Simulation summary

1. Ti(CH3)Cl3(a) → Ti(CH2)Cl3(a) + H(a) on Ti5Si3(0001)-Si/Ti: r2SCAN+rVV10//rev-vdW-DF2 (remark: this method puts whole depositions too far uphill; run without spin, with rev-vdW-DF2's change with spin added; the program warned about an electronic state) energy of reaction with all species adsorbed separately -1.30 eV
2. third transition state in the aqueous cleavage of the Si-O bond of Si(OH)2F-OSi(OH)3 (a cluster model of SiO2) by acid hydrolysis with H3O⁺, 1 further explicit water, etchant at 1 mol/L, associative path; at this point: H transfer: B3LYP-D4/C-PCM length of the Si–O bond to the leaving group 1.970 Å, magnitude of the unstable-mode frequency 282 cm^-1
3. hafnium zirconate (Pc), Sc_Hf-V_O associate, polar orthorhombic phase, Hf and Zr in alternate (001) planes, charge -1, on the O site with 2 Hf at 2.13 to 2.25 Å and 2 Zr at 2.13 to 2.26 Å, atom: Sc with 6 O at 2.06 to 2.25 Å, part of the defect: PBEsol ΔSCF on r2SCAN geometries (remark: such values missed their lab check, which had only other elements) Sc 2p BE shift referenced to the scandium-on-hafnium defect with charge -1 -0.93 eV
4. zb-ZnS(110), bare, etch step *ZnF + HF(g) → *ZnF-F + H (on 1 S) (HF splitting its H-F bond; once the site has reacted with 1 HF), simulation cell with a 1.22 nm² cross-section parallel to the surface: ωB97M-V//r2SCAN+rVV10 (remark: not checked against measurements; a barrierless path may exist; a higher saddle may lie on the way; the saddle covers only a later part of the step; the saddle covers only part of the step) activation energy of the reverse reaction 0.23 eV